Calculated properties

Task: estimate the hybrid DFT (HSE06) result for nitrogen vacancy near the Si3N4/Si(111) interface (within a-Si3N4, 5.1 Å beyond interface 2, first shell of 3 Si) (remark: one site in one model; a metastable level; not converged with the cell's size; this method missed its lab check).
Answer: thermodynamic charge-state transition energy (0/-1) from the top of the silicon valence band 0.56 eV, trap level depth E_c − E_t for the 0/-1 transition, relative to E_c of silicon 0.57 eV, defect level (0/-1) above E_V of a-Si3N4 1.90 eV and E_c − E(0/-1), amorphous Si3N4 2.54 eV